[DFT (r2SCAN)] CdSc2S4 thiospinel: highest polar LO phonon frequency = 389 1/cm